Task: estimate the r2SCAN+D3(BJ)-ATM+SOC result for the (110) facet of AlAuScZn (space group F-43m, #216) (slab thickness = 4.5 Å).
Answer: surface energy 1.38 J/m2